First-principles data

When ordered Cd0.5Hg0.5Te (P3m1) is calculated with PBEsol, the formation enthalpy is -0.26 eV per atom.

When SrMgAu2Ge2 (P-3m1) is calculated with r2SCAN, the formation enthalpy is -0.55 eV per atom.

We ran PBEsol on RuNbO4 (I41md) (remark: doubtful) and found that its formation enthalpy is -1.97 eV per atom.

When SrRuGe3 (I4mm) is calculated with HSE06 (remark: doubtful: it includes the strain energy of another functional's geometry), the formation enthalpy is -0.42 eV per atom.